compound & symmetry & method & density of states within about 0.2 eV of the Fermi energy [states/eV per atom] \\
\hline
Ga2Al3 & R-3m & DFT (LDA) & 0.411 \\